Simulation summary

PBE+D3 predicts that low quartz (SiO₂) has an energy relative to the C2221 structure of -30.47 meV/atom.
LAK gives LuTiO₂S in P4/mmm, tetragonal a density of states within about 0.2 eV of the Fermi level of 0.318 states/eV per atom.